Compound & Space group & System & Method & Remark & Result \\
\hline
MgSnPBi & I212121 & - & PET-OMAD-S (machine-learned potential) & without LO-TO splitting & highest zone-center phonon frequency 349 cm⁻¹ \\
CaScS2 & R-3m & - & PET-OMat-S (machine-learned potential) & - & elastic constant C44 61.90 GPa; Poisson's ratio (Hill average) 0.241; longitudinal speed of sound in a polycrystal 6.696 km/s; transverse speed of sound in a polycrystal 3.911 km/s; elastic Debye temperature 474.8 K \\
Pt3S8 & R-3 & - & r2SCAN & - & density 6.959 g/cm³; mean distance to the nearest neighbour 2.160 Å; lattice constant a 8.439 Å; lattice constant c 9.770 Å; mean distance from the S site to its first shell of neighbours 2.287 Å \\
ordered Cd0.8Zn0.2Se0.2Te0.8 & R3m & - & PBEsol & - & elastic constant C13 30.21 GPa; elastic constant C33 75.55 GPa; elastic constant C44 13.50 GPa; Poisson's ratio (Hill average) 0.343; longitudinal speed of sound in a polycrystal 3.351 km/s; transverse speed of sound in a polycrystal 1.640 km/s \\
Bi2SeSTe & Cm & - & r2SCAN & doubtful: it includes the strain energy of another functional's geometry & energy of mixing from Bi2Se2Te and Bi2S2Te in the R-3m structure 0.680 meV/atom \\
ordered Ga0.75Al0.25As0.5Sb0.5 & Pmm2 & - & PBEsol & without LO-TO splitting & highest zone-center phonon frequency 345 cm⁻¹ \\
Ti6InGa & P-6m2 & - & r²SCAN+SOC & - & formation energy -0.3 eV per atom \\
CuAgAl2C2O2Cl8 & P1 & +1.5% strain along [010], no Poisson relaxation & r2SCAN & - & calculated smallest direct gap 3.931 eV \\